Computed values

Formula; Symmetry; Case; Theory; Result
HfZrO; P3m1, trigonal; -; vdW-DF2; "mean density of states in a window of roughly ±0.2 eV centred on E_F 0.265 states/eV per atom; average band velocity magnitude at E_F 5.821 10⁵ m/s"
NbMnRuIr; F-43m, cubic; (110)-oriented surface, d_slab = 4.4 Å; DFT-PBEsol; "mean density of states in a window of roughly ±0.2 eV centred on E_F 1.046 states/eV per atom; spin polarization P close to the Fermi level 19.29 %; maximum local spin moment 3.584 μ_B"